HSE06 on r²SCAN+rVV10 geometries run on calcium and silicon co-doped GaN, hexagonal BN-like polymorph with planarity enforced, 16.7% and 16.7% of cation sites respectively, pinned to the wurtzite polymorph's (0001) surface mesh, biaxial in-plane strain of -2%, cation disorder from a single Ga32Ca8Si8N48 SQS (remark: this method missed its lab check) finished: calculated bandgap energy (counting any defect levels) = 1.87 eV
ωB97M-V/SMD//B3LYP-D4 run on first transition state in the aqueous cleavage of the In-O bond of In(OH)2(H2O)-OSi(OH)3 (a cluster model of a silicate of In) by HF with H3O⁺, 3 further explicit waters, etchant at 1 mol/L, its parts already together, a path on which the metal first binds the new group; at this point: In-F forms finished: Wiberg bond order (WBO) of the indium–oxygen bond to the leaving group = 0.52, charge of the central In in Knizia's intrinsic atomic orbital scheme = 1.62 e, leaving O atom charge (IAO) = -1.06 e, In-F Wiberg bond order (forming bond) = 0.14
HSE06 hybrid DFT run on GaN, Be at the Ga position, charge 0, spin 1/2, about C3v symmetry, nucleus: N with 4 Ga at 1.95 Å, 2.99 Å from the atom with the most spin, mean of 3 alike finished: integrated p spin density inside the atomic PAW sphere = 0.032 electrons
r²SCAN+rVV10 run on one He atom on free-standing monolayer 1H-MoS2 with a vacancy of one Mo and three of its S neighbours (cut from the upper face), physisorbed at its equilibrium site on the upper side (remark: the defect has reconstructed, with an atom moved to another site) finished: net spin moment = 0.00 μB
DD-PBE0 on HSE06 geometries run on Si, Bi-N pair (Bi(Si)–N(i)), charge +1, spin 1/2, about Cs symmetry, nucleus: Si with 3 Si at 2.34 Å and 1 Bi at 2.71 Å, 6.0 Å from the atom with the most spin (remark: sensitive to the k-mesh) finished: site spin magnetisation (Voronoi-cell integration) = 0.163 electrons
r²SCAN+rVV10 run on α-cristobalite SiO2(101) slab with single (Q3) silanols at a coverage of 4.9 nm⁻², surface O atom (bonded to 2 Si, and to La of the adsorbate; 1.7 Å below the adsorbate-free surface's top heavy atom) beside the adsorbed product of the step O-La(C5H5)2* + O3 → O-La(C5H5)(C5H5O3)* (earlier: LaCp3 binds at O-H and loses Cp as CpH), adsorbate coverage of 0.61 per nm² (remark: the product may have lower forms) finished: min. O-Si bond distance = 1.63 Å, max. O-Si bond distance = 1.65 Å, O–La bond length to the adsorbate = 2.89 Å
PBE0-D3(BJ)/SMD//B3LYP-D4 run on the aqueous oxidation of the Si-Si bond of Si(SiH3)(OH)2-SiH3 (a cluster model of silicon) by H2O2, 1 further explicit water, etchant at 1 mol/L, multistep oxidation (remark: this method missed its lab check) finished: free energy of activation ΔG_act (25 °C, max. rise from reactants or any prior minimum) = 106.3 kJ/mol, log10(k_Eyring/s⁻¹) per bond at 25 °C with 1 mol/L etchant = -5.8
r²SCAN+rVV10 run on bare Rh(111) surface, band of the Rh-O stretch of O bonded to Mo and Rh (2 modes per cell) at the reacting site after the step MoO2Cl2 → MoO2Cl* + Cl*, 1.0 nm² per periodic cell (remark: not checked against measurements; the product may have lower forms) finished: IR intensity per cell with the field normal to the surface = 2.3 km/mol
r²SCAN ΔSCF on r²SCAN+rVV10 geometries run on pristine Ir(111), O atom (in C3NiO3; bonded to C; O-C 1.14 Å) of the adsorbed product of the step Ni(CO)4 → Ni(CO)3* + CO*, adsorbate coverage of 0.98 per nm² (remark: its lab check passed, but had no case like this; the product may have lower forms; a charge-transfer final state, so the main line may lie higher) finished: binding energy of the O 1s photoemission line (zero at the Fermi level, calibrated using one measured line) = 532.50 eV
r²SCAN+rVV10 run on Mg_3 on clean rutile TiO2(110), lowest-energy flat-lying configuration (remark: depends on the slab's thickness) finished: shortest intracluster Mg–Mg distance = 2.93 Å, nearest-neighbor distance to a surface O atom = 1.97 Å, total Bader charge of the cluster = 3.85 e, cluster-projected net spin moment, Hirshfeld scheme = 0.0 μB, E_adh (vs. isolated cluster at its as-adsorbed geometry, positive if bound) = 7.12 eV
r²SCAN on HSE06 geometries run on beta-Ga2O3 [C2/m], vacancy of O next to a vacancy of O, charge +1, spin 1/2, on the O site with 3 Ga at a mean 1.91 Å and the O site with 3 Ga at a mean 1.87 Å, about C1 symmetry, nucleus: Ga with 2 O at 1.90 to 1.92 Å and 1 Ga at 2.56 Å, with the most spin (remark: this charge is never the stable one; the sign means little, as η is near 1) finished: ⁶⁹Ga quadrupole coupling constant = 42.5 MHz
DFT-LDA run on polar orthorhombic Hf0.5Zr0.5O2 (space group Pca2_1) with 3.12% of the cations replaced by Sr and 6.25% by Ta, fully relaxed, one Zr15Hf14Ta2SrO64 special quasirandom structure (SQS), single-domain, x_1 along the long axis and x_3 along P, with P referenced to fluorite (remark: not checked against measurements) finished: d33 = -3.1 pm/V, d31 = -1.4 pm/V, d32 = -2.2 pm/V, d15 = -1.5 pm/V, d24 = 9.0 pm/V, d33,f of a substrate-clamped film along the c axis = -4.37 pm/V
RPBE run on interstitial O at the Σ11 (113)[1-10] symmetric tilt grain boundary in fluorite CoSi2, one solute atom per 0.94 nm² (remark: not checked against measurements; it's nearly two separate defects in one place; on the faces it's nearly two separate defects; the fracture surfaces are metastable) finished: Rice-Wang change in work of separation per solute atom, solute left in its as-cleaved position (negative if embrittling) = -1.34 eV
optB86b-vdW run on a bilayer of GaSe-type In2SeTe (Se-In-In-Te from the bottom) on GaSe-type In2SeTe (Te-In-In-Se from the bottom) sliding from AbbA BccB to AbbA CaaC stacking, sites lettered from the bottom, anions in capitals (remark: not checked against measurements) finished: lattice constant set equal to that of the freestanding monolayer = 4.169 Å, change in the electrostatic potential jump, upper minus lower vacuum = -36.7 mV, 2D switchable OOP polarization (half the absolute change in dipole moment per area) = 0.162 pC/m, monolayer (1L) 2D stiffness C11 = 47.5 N/m, monolayer (1L) 2D stiffness C12 = 12.4 N/m
r²SCAN+rVV10 run on hydroxylated monoclinic ZrO2(-111) with 4.5 bridging OH/nm², reaction O-H* + SiH(NMe2)3 → O-SiH(NMe2)2* + HNMe2 (first ligand exchange), in-plane supercell area 1.33 nm² (remark: this method missed its lab check on barriers; the path ends above the lowest product, and the step's own rise may be far lower) finished: energetic span δE, max(Ej − Ei) with state j after state i, desorption included = 0.58 eV
r²SCAN+rVV10 on rescaled r²SCAN geometries run on orthorhombic RhSi [Pnma, orthorhombic], migration of the Ar interstitial, resting state: Ar_Si + kicked-out Si (remark: not checked against measurements; the small cell strains the interstitial, raising its energy; the small cell strains the saddle, raising its energy; a lower path may have been missed) finished: migration energy for three-dimensional diffusion excluding zero-point energy = 1.79 eV, activation energy for three-dimensional migration including r2SCAN zero-point energy = 1.77 eV
LC-ωPBE-D3(BJ)/SMD//B3LYP-D4 run on aqueous-phase scission of the Si-N linkage of the cluster SiH(OH)2-NHSiH3 (model for Si3N4) by HO2⁻, keeping the anion's O-O bond unbroken, 3 added explicit waters, c(etchant) = 1 mol/L, along the associative path (remark: this method missed its lab check; ωB97M-V's Si-N barriers are far below those from measured etch rates) finished: free energy of activation ΔG_act (25 °C, max. rise from reactants or any prior minimum) = 34.7 kJ/mol, log10(k_Eyring/s⁻¹) per bond at 25 °C with 1 mol/L etchant = 6.7
r²SCAN on HSE06 geometries run on HfO2 [Pca21], Ti on Hf's site next to a vacancy of O, charge -2, spin 1, on the O site with 4 Hf at a mean 2.18 Å, about C1 symmetry, nucleus: O with 3 Hf at 2.03 to 2.13 Å, 3.18 Å from the atom with the most spin (remark: the electron may be partly the host's own; in a test radical the isotropic part was over 25% off the all-electron value) finished: ¹⁷O isotropic hyperfine coupling constant = -4.64 MHz, ¹⁷O dipolar hyperfine coupling T (A∥ = a_iso + 2T) = -1.14 MHz
HSE06-D3(BJ)//r²SCAN+rVV10 with a ωB97M-V cluster correction run on amorphous Si3N4 functionalized with NH2 (4.3/nm²) and NH (4.3/nm²), etch step (*N)SiF3 + HF(g) → *NH + SiF4(g) (HF breaking the last Si-N back bond; once the site has reacted with 2 HF; the site also has a dative bond to *NH2), 1.16 nm² surface cell, reaction at Si breaking its 1.73 Å bond, initial-state bond distances 1.61, 1.61, 1.63 Å (F) and 1.73, 2.15 Å (N) (remark: not checked against measurements; its edge-sharing tetrahedra may be unusually reactive; one patch of a glass that a learned potential made; one site of one small amorphous model; the surface is metastable, as it has a lower form) finished: relative energy of the separated products (separated reactants = 0) = -0.40 eV, energy of reaction from infinitely separated reactants to surface-bound products prior to desorption = -1.10 eV, E_des of the gaseous product = 0.70 eV
optB88-vdW//rev-vdW-DF2 run on the reaction NbCl5* → NbCl4* + Cl* on Si-terminated NbSi2(10-12) precovered with 6.5 CH3 per nm², 1.53 nm² cell (remark: the same calculation in rev-vdW-DF2 missed its lab check on clean surfaces' barriers; the surface itself rearranges; the layer rearranges into a higher form than its reference, and a lower one may exist; may include a further rebuilding of the surface; getting through the layer probably has a higher barrier; it binds differently on the clean surface) finished: ΔEa,app (covered − clean), with gas-phase reference states = 2.28 eV
ωB97M-V/SMD//B3LYP-D4 run on F⁻ attack with NH4⁺ on the Ge-Ge bond of Ge(GeH3)3-GeH3 in aqueous solution (germanium cluster model), 3 additional explicit water molecules, 1 M preassociated etchant, direct pathway without adduct formation (remark: this method missed its lab check) finished: electronic complexation energy (reactant complex minus separated reactants) = -34.0 kJ/mol, electronic energy ΔE of the intermediate (scissile bond broken, incoming group attached to the center) with respect to the free reactants = 90.6 kJ/mol, electronic energy ΔE of the second TS (transfer of H) measured from the separated reactants = 131.4 kJ/mol, electronic energy change from the isolated reactants to the product complex = 29.4 kJ/mol
HSE06 on r²SCAN geometries run on amorphous oxide with a metal composition of In:Ga:Zn = 3:1:1, O atom (bonded to 4 In at 2.12 to 2.32 Å), melt-quench model no. 6, without defects (remark: such values missed their lab check; a learned potential made the glass) finished: nuclear quadrupole coupling constant C_Q of ¹⁷O = -3.26 MHz
r²SCAN on r²SCAN+rVV10 geometries run on (100)-oriented Si0.5Ge0.5 with a bare surface (tilted dimers, p(2×2) superstructure), Ga atom (in C4H10Ga; bonded to 2 C, and to Ge of the surface) of reacted GaEt3 (split into C4H10Ga (on Ge) and C2H5 (on Si)), adsorbate coverage of 0.82 per nm² (remark: one random arrangement of the alloy; other products may be lower) finished: ground-state q_Bader(Ga) = 0.97 e, Bader charge of Ga with the core hole (hole charge included) = 0.99 e, Bader electrons gained by the adsorbate upon core-hole creation (overestimates the charge transfer) = 0.61
B3LYP-D4/C-PCM run on second intermediate in the aqueous cleavage of the Sc-O bond of Sc(OH)2(H2O)-OSi(OH)3 (a cluster model of a silicate of Sc) by HF2⁻, 3 further explicit waters, etchant at 1 mol/L, a path on which the metal first binds the new group; at this point: with the bond whole and a new group other than water on the metal finished: Sc-O bond distance (bond to the leaving group) = 2.093 Å
transition-state theory on rev-vdW-DF2 on r²SCAN+rVV10 geometries run on single H atom on a freestanding 1H-WSe2 monolayer with one Se vacancy in the top surface (remark: not checked against measurements; the highest hop lies on one face, not in the crossing; rough, by a factor of ten or more; no tunnelling) finished: decadic log of the permeation rate constant (s⁻¹) from the landing site, approach from above, 25 °C = -26.4, decadic log of the permeation rate constant (s⁻¹) from the landing site, approach from above, 400 °C = -4.3
detailed balance with unit sticking on RPBE//rev-vdW-DF2 run on SiF2I2 surface species on tetragonal MoSi2(110) with Mo and Si in the outermost layer (remark: the same calculation in rev-vdW-DF2 missed its lab check on binding energies) finished: log10(k_des/s⁻¹) at 200 °C = 9.7, log10(k_des/s⁻¹) at 300 °C = 10.9, log10(k_des/s⁻¹) at 400 °C = 11.7
rev-vdW-DF2 run on bond-breaking step N2H4* → NH2NH* + hydrogen adatom on ruthenium (10-15) with a preadsorbed C2H5 density of 5.9 nm⁻², slab cell with a surface area of 1.35 nm² (remark: this method missed its lab check on clean surfaces' barriers; the layer has a lower arrangement that the search missed; the barrier may be too high, as the path starts above the reactants' lowest state; the search may have missed a lower arrangement of the layer; any barrier to entering the layer is left out) finished: Ea,app (from the gas-phase reactant) = -0.21 eV
LAK on r²SCAN geometries run on amorphous oxide with a metal composition of In:Ga:Zn = 4:1:1, In atom (neighbours O at 2.10, 2.14, 2.32, 2.33 and 2.44 Å; H at 1.85 Å; nearest metal In at 3.15 Å; 1.85 Å from the defect) at an O vacancy holding one H (charge +1; as H on metal; the missing O was bonded to 3 In; nearest metals In at 2.1 Å, In at 2.3 Å, In at 2.5 Å, In at 3.1 Å and In at 3.2 Å) (remark: such values missed their lab check, which had only other elements; a learned potential made the glass; the sign means little, as η is near 1) finished: C_Q(¹¹⁵In) = -258 MHz, asymmetry ηQ of the quadrupole coupling tensor = 0.95
optB86b-vdW run on antiparallel bilayer of CdI2-structured ZnCl2 atop GaS in the AbbA BaC stacking order, bottom-up stacking notation, uppercase anions, strained into a commensurate 1×1 cell (remark: not checked against measurements) finished: VBM relative to the vacuum level above = -6.342 eV, conduction band minimum relative to the top vacuum level = -3.809 eV
r²SCAN+rVV10 run on H-covered AlN(0001)-2×2 with N adatoms, reaction GaCl3(g) + H* → GaCl2* + HCl(g) (exchange with a surface group; the molecule's Cl atom bonds to the surface group's H atom, and the rest of the molecule stays on the surface) at a surface N adatom, 1.00 nm² cell (remark: not checked against measurements) finished: pre-reaction adsorption energy, negative when bound = -1.73 eV, reaction energy after desorption of the gaseous product, relative to the separated reactants = 0.23 eV
TASK on r²SCAN geometries run on wurtzite CdS (P63mc) with Al on 6.25% of the Cd sites (1.2×10²¹ cm⁻³), periodic array of neutral dopants, at the undoped r2SCAN+rVV10 lattice, no spin-orbit coupling (remark: not checked against measurements) finished: doping-induced valence band edge shift (aligned at the host cores) = -0.064 eV, spectral weight PKm(k) of the valence band edge state = 80 %, atom-projected weight of Al at the valence band edge EV = 0.1 %, energy shift of the bottom of the conduction band on doping, with the cores of the host atoms lined up = -0.196 eV, retained spectral weight at the conduction band minimum (CBM) = 96 %, proportion of the CBM wavefunction residing on Al = 2.8 %
r2SCAN meta-GGA run on amorphous oxide with a metal composition of In:Ga:Zn = 2:3:1, O atom (bonded to 2 In and 1 Ga; to 2 In and 2 Ga without the defect; 3.11 Å from the defect) at interstitial H (charge +1; as a hydroxyl; nearest metals Ga at 2.6 Å, Zn at 2.6 Å, In at 2.7 Å, In at 2.7 Å and In at 2.7 Å) (remark: not checked against measurements; a learned potential made the glass; the structure isn't a minimum in HSE06; includes a lasting rearrangement of the glass; without the cell's charged background, about 0.2 eV higher per unit of positive charge; with the core hole its sign may differ) finished: ΔEB(O 1s, initial state) with respect to the pristine-film O average = -0.01 eV, initial-state ΔBE(O 1s) vs. the same atom without the defect = -0.61 eV